DFT results

Within HSE06, Mg2SCl2 [P-3m1, no. 164] is found to have a computed direct band gap of 5.37 eV.
Within HSE06, SrCa3Hf4O12 [Pm] is found to have a computed direct band gap of 6.08 eV and a computed SOC-corrected band gap of 6.01 eV.
Within HSE06, alpha-sodium hydroxide [Cmcm, no. 63] is found to have a computed direct band gap of 4.92 eV.
Within HSE06, HfGeTe4 [Cmc21] is found to have a computed direct band gap of 0.87 eV.
Within HSE06, NaZnAs [P4/nmm, no. 129] is found to have a computed direct band gap of 1.22 eV.
Cs2CaBr4 [I4/mmm, no. 139] was studied in HSE06, where its computed direct band gap equals 5.64 eV.
Within HSE06, K2SiAs2 [Ibam, no. 72] is found to have a computed direct band gap of 2.08 eV.
Within HSE06, AgCd2AlS4 [Pmn2_1, no. 31] is found to have a computed direct band gap of 2.63 eV, a computed SOC-corrected band gap of 2.62 eV, a density of 4.32 g/cm³ and an energy above the lowest-energy combination of other phases of -3 meV atom⁻¹.
ruarsite (RuAsS) was studied in HSE06, where its computed direct band gap equals 1.94 eV and its computed SOC-corrected band gap equals 1.52 eV. Measurements on RuAsS (P21/c) find an optical gap of 1.2 eV (arsenopyrite type, 298 K, approximate, diffuse reflectance).
Within HSE06, Ba2AuScO4 [P4/mmm, no. 123] is found to have a computed direct band gap of 3.10 eV.
Within HSE06, cubic Sc2O3 [Ia-3] (no spin) is found to have a computed direct band gap of 5.72 eV and a density of 3.86 g/cm³. Experiment gives Sc2O3 (cubic, Ia-3) a band gap of 6.0 eV and a density of 3.85 g/cm³.
Within HSE06, ordered CdTe0.8S0.2 [R3m, no. 160] is found to have a computed direct band gap of 1.11 eV and a computed SOC-corrected band gap of 0.81 eV.
Ca6RuO8 [Fm-3m, no. 225] was studied in HSE06, where its computed direct band gap equals 2.15 eV.
Within HSE06, Y3Sc5O12 [Ia-3d, no. 230] is found to have a computed direct band gap of 5.69 eV.
Bi3InO6 [Ia-3] was studied in HSE06, where its computed direct band gap equals 3.41 eV.
Within HSE06, silver hexathiohypodiphosphate (Ag2PS3) [P2_1/c, no. 14] is found to have a computed direct band gap of 2.87 eV.